Computed values

CrNi2P2O8 [P21/c, No. 14] by PBE+U → net spin moment 0.00 μB per atom